First-principles data

Compound, Space group, System, Method, Result
Hf3Zr2C5, I4/mmm, "neutral Hf vacancy (site 2 of 2), 50-atom cell", SG4, density of electronic states g(E) within roughly 0.4 eV on either side of the Fermi level 0.240 states/eV per atom
Ca4ZnSn2, R-3m, -, HISS, calculated HOMO-LUMO energy gap ΔEHL 0.000 eV